Simulation summary

amorphous InGaZnO4 cooled from the melt at 270 K/ps, O atom (bonded to 2 In, 1 Ga and 1 Zn at 1.88 to 2.22 Å), defect-free, quenched sample 8 | r²SCAN (remark: such values missed their lab check; a learned potential made the glass) | ¹⁷O quadrupolar coupling constant C_Q: -3.72 MHz | electric field gradient asymmetry parameter: 0.69